Simulation summary

Within HSE06-D3(BJ)//r2SCAN+rVV10, the etch step (*Si)2(*SiCl)SiCl + CF2(g) → (*Si)2SiCl-CF2-*SiCl (CF2 inserting into the Si-Si dimer bond) on (2×1) Si(100) with one chlorine atom chemisorbed on each atom of the surface dimers (1.18 nm² slab model) (remark: not checked against measurements) is found to have an adsorption energy before reaction (negative if bound) of -0.10 eV and a reaction energy (from the separated reactants to the product) of -2.11 eV. Within PW6B95-D3(BJ)//ωB97X-D3(BJ), the gas-phase silylation reaction HfF4 + Si2H6 → Hf(SiH3)F3 + SiH3F (remark: not checked against measurements) is found to have a reaction enthalpy at 298 K of 92.0 kJ/mol. Within RPBE, the Σ3 (110) twist grain boundary in fcc Rh (remark: not checked against measurements; the cut leaves faces that lie above the crystal's plain ones) is found to have a work of separation of 3.45 J/m². Dichlorobis(cyclopentadienyl)hafnium adsorbed on bare W(110) slab (slab cell with a surface area of 1.13 nm²) was studied in r2SCAN+rVV10 (remark: the adsorbed molecule has a nearly broken bond), where its molecular adsorption energy (negative if bound) equals -2.34 eV. Within CCSD(T)//ωB97X-D3(BJ), the gas-phase dissociative electron attachment e⁻ + HfEtCl3 → HfCl3⁻ + C2H5 (remark: not checked against measurements) is found to have a thermochemical threshold energy at 0 K of 1.72 eV. Au on Al's site in α-Al2O3 (R-3c) (in its lowest form at each charge) was studied in DFT-r2SCAN (remark: not checked against measurements), where its transition level above valence band (-1/-2) equals 3.44 eV, its pressure coefficient of the transition level's height above the valence band (-1/-2) equals 18 meV/GPa and its pressure coefficient of the transition level's depth below the conduction band (-1/-2) equals 32 meV/GPa. the gas-phase dissociative electron attachment e⁻ + Nb(NtBu) → Nb⁻ + NtBu was studied in r2SCAN-D4//ωB97X-D3(BJ) (remark: not checked against measurements; an atom's spin-orbit lowering may be too small), where its thermochemical threshold energy at 0 K equals 4.61 eV. polar orthorhombic (Pca21) ZrO2 with C on 3.12% of the cation sites (cell relaxed to zero stress, single Zr31CO64 SQS, all units switched together through Pbcm, oxygen penetrating the cation planes) was studied in DFT-r2SCAN (remark: the same calculation in r2SCAN+rVV10 missed its lab check; real films switch at far lower fields), where its intrinsic coercive field from the path's steepest slope (forward) equals 22.9 MV/cm and its intrinsic coercive field from the path's steepest slope (backward) equals 31.2 MV/cm. Within B3LYP-D4/C-PCM, the second transition state in the aqueous cleavage of the Si-N bond of Si(OH)3-NHSi(CH3)3 (a cluster model of SiCN) by HF2⁻ (3 further explicit waters, etchant at 1 mol/L, associative path; at this point: Si-N breaks) is found to have a Si-N distance (bond to the leaving group) of 2.356 Å and a magnitude of the imaginary frequency of 134 cm-1. Within DFT-r2SCAN, an O atom (bonded to 2 In and 1 Ga; 3.34 Å from the defect) at an O vacancy holding one H (charge -1; as H on metal; the missing O was bonded to 2 In and 2 Zn; nearest metals In at 1.3 Å, In at 1.7 Å, In at 2.8 Å, Zn at 3.8 Å and Ga at 3.8 Å) in amorphous In-Ga-Zn oxide (In:Ga:Zn = 3:1:2) (remark: not checked against measurements; a learned potential made the glass; metals trap two of the electrons, and in HSE06 such forms are almost never as stable as charge +1; without the cell's charged background, about 0.2 eV higher per unit of positive charge; with the core hole its sign may differ) is found to have an initial-state O 1s binding-energy shift (relative to its element's mean in the defect-free film) of -0.43 eV and an initial-state O 1s binding-energy shift (relative to the same atom without the defect) of -0.24 eV. Within rev-vdW-DF2, the band of the O-H stretch of OH bonded to Mo (one mode per cell) at the reacting site after the step O-MoCl4* + H2O + H2O → O-MoCl3(OH)* + HCl + H2O (earlier: MoCl5 binds at O-H and loses Cl as HCl) on α-cristobalite SiO2(101) with a single-silanol density of 4.9 nm⁻² (A_cell = 1.6 nm²) (remark: such values missed their lab check in r2SCAN+rVV10; the product may have lower forms) is found to have a harmonic wavenumber of 3545 cm-1. The (Nb_Zr–H_i) defect complex in m-zirconium dioxide (charge 0, C1 symmetry, local vibrational mode: the 2nd highest of 3) was studied in HSE06 at r2SCAN's lattice, where its harmonic wavenumber equals 1217 cm-1. Within HSE06 ΔSCF on r2SCAN geometries, an O atom (neighbours In at 2.07 Å (which has 4 O), In at 2.14 Å (6 O), In at 2.17 Å (6 O); 1.89 Å from the defect) at an O vacancy holding one H (charge +1; as H on metal; the missing O was bonded to 3 In; nearest metals In at 2.1 Å, In at 2.1 Å, In at 2.1 Å, Ga at 3.5 Å and In at 3.8 Å) in amorphous In-Ga-Zn oxide (In:Ga:Zn = 3:1:1) (remark: not checked against measurements; a learned potential made the glass; without the cell's charged background, about 0.2 eV higher per unit of positive charge) is found to have a core-level O 1s binding-energy shift (relative to its element's mean in the defect-free film) of -0.14 eV. SiH3Cl adsorbed on bare Si0.5Ge0.5(100) slab whose surface dimers are buckled with p(2×2) periodicity (1.22 nm² supercell, gas pressure 10 Pa) was studied in transition-state theory on r2SCAN+rVV10 (remark: not checked against measurements; one random arrangement of the alloy), where its log10 of the equilibrium fractional coverage by the intact molecule, ignoring reactions (250 °C) equals -7.2. the gas-phase dissociative ionization e⁻ + B(OMe)3 → B(OMe)2 + OCH3⁺ (rearranged) + 2 e⁻ was studied in PBE0-D3(BJ)//ωB97X-D3(BJ) (remark: not checked against measurements), where its thermochemical threshold energy at 0 K equals 12.85 eV. A Mo_i center in cubic cadmium sulphide (No. 216) was studied in r2SCAN with HSE06 band edges (remark: a lower state may be missing; less sure for a partly filled d or f shell; an unsure finite-size correction), where its transition level above valence band (+4/+3) equals 0.32 eV, its transition level below conduction band (+4/+3) equals 1.79 eV, its transition level above valence band (+3/+2) equals 1.08 eV and its transition level below conduction band (+3/+2) equals 1.02 eV. the gas-phase reaction PH2(iBu) → PH2 + iBu was studied in a collision-limit estimate on r2SCAN-D4//PBE0-D3(BJ) (remark: not checked against measurements), where its log10 of an upper bound on the high-pressure rate constant in s⁻¹ (200 °C) equals -10.2, its log10 of an upper bound on the high-pressure rate constant in s⁻¹ (300 °C) equals -5.0 and its log10 of an upper bound on the high-pressure rate constant in s⁻¹ (400 °C) equals -1.5. the aqueous cleavage of the Si-H bond of Si(OSiH3)(SiH3)(OH)-H (a cluster model of silicon with oxygen) by HF (extra explicit waters: 3, etchant: 1 M, mechanism: associative, path: alternative to the lowest found) was studied in PBE0-D3(BJ)/SMD//B3LYP-D4 (remark: this method missed its lab check), where its Gibbs energy barrier at 25 °C (largest rise from the reactants or any minimum reached first) equals 63.8 kJ/mol. the gas-phase oxidative addition Co(CO)2(NO) + NH3 → CoH(NH2)(CO)2(NO) was studied in transition-state theory with Eckart tunneling on r2SCAN-D4//ωB97X-D3(BJ) (remark: the same calculation in ωB97M-V missed its lab check on rates; spin-contaminated; may be far slower at low pressure), where its log10 of the rate constant in cm³ molecule⁻¹ s⁻¹ (100 °C, high-pressure limit) equals -27.4, its log10 of the rate constant in cm³ molecule⁻¹ s⁻¹ (200 °C, high-pressure limit) equals -24.4, its log10 of the rate constant in cm³ molecule⁻¹ s⁻¹ (300 °C, high-pressure limit) equals -22.4 and its log10 of the rate constant in cm³ molecule⁻¹ s⁻¹ (400 °C, high-pressure limit) equals -20.9. A H_i center in V2N (divanadium nitride) (No. 162) (minimum-energy configuration, H uptake from H2 gas) was studied in RPBE on rescaled r2SCAN geometries (remark: not checked against measurements), where its solution energy (without zero-point energy) equals 0.09 eV and its solution energy (with zero-point energy from r2SCAN) equals 0.12 eV. gaseous Ir(C5Me5)(C2H4)2 (name: bis(ethylene)(pentamethylcyclopentadienyl)iridium) was studied in binary-encounter-Bethe (BEB) theory on Hartree-Fock orbitals with an ωB97M-V threshold (remark: not checked against measurements; Hartree-Fock's electronic state may differ from DFT's), where its electron-impact ionization rate coefficient (Maxwellian electrons, kT = 2 eV) equals 1.8e-15 m³/s, its electron-impact ionization rate coefficient (Maxwellian electrons, kT = 3 eV) equals 1.1e-14 m³/s, its electron-impact ionization rate coefficient (Maxwellian electrons, kT = 5 eV) equals 5.9e-14 m³/s and its electron-impact ionization rate coefficient (Maxwellian electrons, kT = 10 eV) equals 2.8e-13 m³/s. Within B3LYP-D4/C-PCM, the aqueous cleavage of the Si-B bond of Si(OH)3-BH3⁻ (a cluster model of boron-doped silicon) by HF (direct reaction in 1 M etchant without forming an adduct, 3 extra explicit solvent waters) (remark: this method missed its lab check) is found to have a Gibbs energy rise at 25 °C (between the two points that set ωB97M-V's barrier) of 64.7 kJ/mol. The anti-phase boundary on the (112) plane in RuTi (No. 221) (R = 1/2[11-1]) was studied in DFT-r2SCAN (remark: this method missed its lab check), where its fault energy equals 1468 mJ/m². Within a collision-limit estimate on PBE0-D3(BJ), the gas-phase reaction Mg(MeCp)2 → Mg(MeCp) + MeCp (remark: not checked against measurements) is found to have a log10 of an upper bound on the high-pressure rate constant in s⁻¹ (200 °C) of -14.8, a log10 of an upper bound on the high-pressure rate constant in s⁻¹ (300 °C) of -8.7 and a log10 of an upper bound on the high-pressure rate constant in s⁻¹ (400 °C) of -4.4. The (10-10) inversion domain boundary with the IDB* structure in InN (indium(III) nitride) (No. 186) (3% compressive strain normal to the plane, including the work done against the constant normal stress) was studied in LDA on r2SCAN geometries (remark: not checked against measurements), where its fault energy equals 269 mJ/m². Within B2GP-PLYP-D3(BJ)//ωB97X-D3(BJ), the gas-phase dissociative ionization e⁻ + Ge(O)Me → GeO⁺ + CH3 + 2 e⁻ (remark: not checked against measurements) is found to have a thermochemical threshold energy at 0 K of 11.40 eV. an intermediate of the gas-phase ligand exchange TiCpCl3 + AlH3 → TiHCpCl2 + AlH2Cl (total spin 0, having both the existing and the new bonds) was studied in ωB97X-D3(BJ), where its Ti-Cl distance (bond that the reaction breaks) equals 2.50 Å, its Ti-Cl Mayer bond order (bond that the reaction breaks) equals 0.58, its Al-H distance (bond that the reaction breaks) equals 1.68 Å, its Al-H Mayer bond order (bond that the reaction breaks) equals 0.45, its Ti-H distance (bond that the reaction forms) equals 1.81 Å and its Ti-H Mayer bond order (bond that the reaction forms) equals 0.49. Within PBEsol ΔSCF on r2SCAN+rVV10 geometries, a C atom (bonded to O and Ru, and to 3 Ru of the surface; one of 3 alike) of intact adsorbed tricarbonyl(1,3-cyclohexadiene)ruthenium on Ru(0001) (clean surface) (at a coverage of 0.99/nm²) (remark: its lab check passed, but had no case like this; at best metastable, as a reacted form is lower) is found to have a core-level C 1s binding energy (from the Fermi level, calibrated to one measured line) of 285.58 eV. The etch step HBr(g) → Br (on 1 Ti) + H (on 1 O) (HBr splitting its H-Br bond, starting over Ti and O) on uncovered (110) surface of TiO2 in the rutile structure (A = 1.15 nm² per surface cell) was studied in HSE06-D3(BJ)//r2SCAN+rVV10 (remark: not checked against measurements; sensitive to the slab's thickness), where its reaction energy (from the separated reactants to the product) equals -1.72 eV. Hf0.5Zr0.5O2 in the antipolar Pbca structure, dual-substituted on the cation sublattice with 12.5% Gd and 12.5% Nb (0 GPa, Hf12Zr12Gd4Nb4O64 quasirandom supercell, single configuration) was studied in r2SCAN+rVV10 (remark: not checked against measurements), where its energy relative to the polar Pca21 phase equals -11.7 meV per formula unit. Within ωB97M-V/SMD//B3LYP-D4 with 12 explicit outer waters, the aqueous ligand substitution [Ge(OH)4] + C2H5NO2 → [Ge(C2H4NO2)(OH)3] + H2O (ligand, in any protonation state: acetohydroxamate) (remark: not checked against measurements, and ωB97M-V/SMD's mean absolute error on binding constants is 1.8 log units) is found to have a log10 of the equilibrium constant at 25 °C of 1.5 and a standard Gibbs energy of reaction at 25 °C of -8.7 kJ/mol. Within HSE06 on r2SCAN+rVV10 geometries, a vacancy of Al paired with O in place of N at the 180° domain wall on (21-30) in wurtzite AlN (an IDB* with a kink every 2½ cells, whose step moves those kinks, charge -2, defect at (0.333, 0.667, 0) and (0.333, 0.667, -0.5) of the non-polar parent's cell, one defect per 82 Å² of wall) (remark: not checked against measurements; the defect partly reverses its neighbours; uncorrected for its images' field, which can attract the wall) is found to have a binding energy to the wall (positive if they attract) of 0.282 eV and a size of its energy difference between the two domains of 0.834 eV.